We ran PBEsol on CaCdCl6In2 (space group R3, rhombohedral) and found that its GH is 7.80 GPa, its VRH-averaged elastic modulus E is 21.33 GPa, its elastic stiffness constant C11 is 44.55 GPa, its elastic stiffness constant C12 is 31.86 GPa and its elastic stiffness constant C13 is 20.49 GPa.
When HgPt6Ti (space group P4/mmm, tetragonal) is calculated with PET-OMat-S (machine-learned potential), the GH is 61.75 GPa, the VRH-averaged elastic modulus E is 167.8 GPa, the elastic stiffness constant C11 is 263.4 GPa, the elastic stiffness constant C12 is 171.3 GPa, the elastic stiffness constant C13 is 165.9 GPa and the elastic stiffness constant C33 is 248.6 GPa.
When V2In (space group Cmcm) is calculated with PET-MAD-S 1.6 (machine-learned potential), the GH is 67.42 GPa, the VRH-averaged elastic modulus E is 175.2 GPa, the Voigt-Reuss-Hill Poisson ratio ν_VRH is 0.299, the longitudinal sound velocity vl (polycrystalline) is 5.563 km s⁻¹, the transverse sound velocity vt of the polycrystalline aggregate is 2.978 km s⁻¹ and the Debye temperature from elastic constants is 394.8 K.
We ran SevenNet-l3i5 (machine-learned potential) on Cl3HgK (space group Pm-3m, cubic) and found that its GH is 9.28 GPa, its VRH-averaged elastic modulus E is 25.01 GPa, its elastic stiffness constant C11 is 44.78 GPa, its elastic stiffness constant C12 is 18.80 GPa, its elastic stiffness constant C44 is 7.38 GPa and its Voigt-Reuss-Hill Poisson ratio ν_VRH is 0.348.